First-principles data

Within r2SCAN meta-GGA, TiTaNi (Fmmm, No. 69) is found to have a volume of 15.0 Å³/atom.

MgRuRhSi (F-43m) was studied in GGA-PBEsol, where its density of states within about 0.2 eV of the Fermi level equals 0.305 states/eV per atom, its mean Fermi velocity equals 7.528 10⁵ m/s, its shear modulus (Hill average) equals 103.9 GPa, its Young's modulus (Hill average) equals 267.1 GPa, its elastic constant C11 equals 372.6 GPa and its elastic constant C12 equals 125.2 GPa.